{"formula": "a free-standing (100) film of 7 cation layers cut from tetragonal (P42/nmc) Hf0.5Zr0.5O2", "case": "indexed on a 3.6 × 3.6 × 5.2 Å cell, Hf and Zr in alternate planes, bare", "xc": "r2SCAN+rVV10", "remark": "not checked against measurements; the film left that phase as it relaxed, and what it became depends on the search", "excess stress per face along the cell's 5.18 Å edge (positive if tensile) [N/m]": -2.21, "excess stress per face perpendicular to the cell's 5.18 Å edge (positive if tensile) [N/m]": 7.46, "magnitude of the shear excess stress per face along the cell's 5.18 Å edge [N/m]": 0.03}